## β-phase Si3N4 (0001) surface with areal densities of 6.0 NH2/nm² and 6.0 NH/nm², band of the C-H stretch of CH3 bonded to N (the highest in wavenumber of 3 such; one mode per cell) at the reacting site after the step N-H* + HfCp(NMe2)3 → N-Hf(C5H5)(NMe2)2* + HNMe2, cell area 1.5 nm²
GGA-PBEsol results
remark: not checked against measurements; the product may have lower forms; rough, from few k-points
IR intensity per cell summed over both in-plane directions: 0.9 km/mol

## InGaZnO4 (R3m) containing 3.1×10²¹ cm⁻³ of W_Zn defects (25% of Zn sites), layered Ga/Zn ordering, periodically repeated neutral impurities of Cs symmetry, r2SCAN lattice of the pure host crystal, spin-orbit coupling not included
LAK on r²SCAN geometries results
remark: not checked against measurements; another form is close in energy, and other methods may prefer it; its carriers are neither clearly free nor bound; the valence band edge is ill-defined
mean energy of the lowest majority-spin W d level in the conduction band (above the valence band edge): 2.44 eV
bottom of the lowest majority-spin W d level in the conduction band (above the valence band edge): 1.95 eV
top of the lowest majority-spin W d level in the conduction band (above the valence band edge): 3.72 eV
occupied fraction of the lowest W d-derived majority-spin level inside the conduction band: 100 %
share on W of the lowest majority-spin W d level in the conduction band: 67 %

## isolated Al atom on a suspended pristine 1T-HfS2 monolayer
HSE06+rVV10 on r²SCAN+rVV10 geometries results
remark: the same calculation in r2SCAN+rVV10 missed its lab check
binding energy at the most stable site, relative to the free atom (positive = bound): 2.36 eV

## the aqueous cleavage of the Si-N bond of Si(NH2)F2-NHSiH3 (a cluster model of silicon nitride) by water, 3 further explicit waters, in pure water, an alternative to the lowest path found, associative path
ωB97M-V/C-PCM//B3LYP-D4 results
remark: this method missed its lab check; the vibrations don't confirm a saddle; ωB97M-V's Si-N barriers are far below those from measured etch rates
overall free-energy barrier ΔG‡ (25 °C, largest climb from the reactants or any earlier minimum): 79.2 kJ/mol